Simulation summary

Within r²SCAN, MoBi$_{2}$O$_{6}$ in Pbca, no. 61 is found to have a hole mass (along b) of 2.3 m_e, a hole mass (along a) of 2.7 m_e and a hole mass (along c) of 3.1 m_e.

SmNd$_{2}$K$_{3}$Se$_{6}$ in C2/m, no. 12 was studied in r2SCAN+rVV10, where its hole mass (along b) equals 0.54 m_e, its hole mass (along a) equals 0.54 m_e and its hole mass (normal to the ab plane) equals 2.7 m_e.

C7H8AgN5O3 in P-1 was studied in r2SCAN+rVV10, where its hole mass (along a) equals 3.0 m_e.

WCr$_{2}$MnO$_{8}$ in Cmmm, no. 65 was studied in r2SCAN+U, where its hole mass (along a) equals 2.9 m_e, its hole mass (along c) equals 5.1 m_e and its hole mass (along b) equals 6.5 m_e.

CrSr$_{4}$N$_{4}$ in Pnma, no. 62 was studied in r²SCAN, where its hole mass (along b) equals 0.52 m_e, its hole mass (along c) equals 12 m_e and its hole mass (along a) equals 44 m_e.

RuK$_{2}$O$_{2}$F$_{4}$ in C2/m, no. 12 was studied in r²SCAN, where its hole mass (along b) equals 4.3 m_e and its hole mass (along c) equals 47 m_e.

Within r2SCAN+rVV10, NpLa$_{2}$Na$_{3}$Te$_{6}$ in C2/m, no. 12 is found to have a hole mass (at 13° from a) of 1.5 m_e, a hole mass (at 13° from the normal to the ab plane) of 4.5 m_e and a hole mass (along b) of 27 m_e.

Mn$_{4}$HgBr$_{8}$ in R$\bar{3}$m, no. 166 was studied in r2SCAN+U+rVV10, where its hole mass (in the ab plane) equals 2.4 m_e and its hole mass (along c) equals 0.73 m_e.